Compound & Symmetry & System & Method & Remark & ³¹P A-tensor principal component of least magnitude [MHz] & ³¹P hyperfine parameter Ayy (principal value of intermediate magnitude) [MHz] & Largest-magnitude principal value of the ³¹P hyperfine tensor [MHz] \\
\hline
zinc-blende GaP & F-43m & vacancy of Ga, charge -1, spin 1, about C3v symmetry, nucleus: P with 3 Ga at 2.34 to 2.36 Å, with the most spin, mean of 3 alike & HSE06 & the isotropic part lacks core polarization & 169 & 172 & 400 \\
MgO & Fm-3m & P on O's site, charge +2, spin 1/2, about C2 symmetry, nucleus: P with 1 O at 1.74 Å and 4 Mg at 2.24 to 2.41 Å, part of the defect and with the most spin & HSE06 & this charge is never the stable one; the isotropic part lacks core polarization & -181 & -186 & 610 \\
beta-silicon nitride & P63/m, No. 176 & vacant N site neighboring P at the Si position, charge -1, spin 1/2, on the N site with 3 Si at a mean 1.74 Å, about C1 symmetry, nucleus: P with 3 N at 1.74 to 1.78 Å, part of the defect and with the most spin & HSE06 & this charge is never the stable one; the isotropic part lacks core polarization & -69.5 & -211 & -229 \\
zinc-blende InP & F-43m & vacancy of P, charge 0, spin 1/2, about D2d symmetry, nucleus: P with 4 In at 2.55 to 2.57 Å, 2.57 Å from the atom with the most spin, mean of 8 alike & HSE06 & this charge is never the stable one; a mean over unlike nuclei or directions; the isotropic part lacks core polarization & 69.9 & 71.1 & 108 \\
alpha-quartz silica & - & P at the Si position neighboring N at the O position, charge -1, spin 1/2, about C1 symmetry, nucleus: P with 1 N at 1.56 Å and 3 O at 1.65 to 1.79 Å, part of the defect and with the most spin & HSE06 & this charge is never the stable one; the isotropic part lacks core polarization & 2678 & 2712 & 3109 \\
4H-silicon carbide & - & vacant C site neighboring P at the C position, 4H polytype, charge +2, spin 1/2, on the quasi-cubic site of C and the quasi-cubic site of C, about C1 symmetry, nucleus: P with 4 Si at 2.16 to 2.21 Å, part of the defect, 3.56 Å from the atom with the most spin & HSE06 & the isotropic part lacks core polarization & -5.61 & 6.05 & -6.66 \\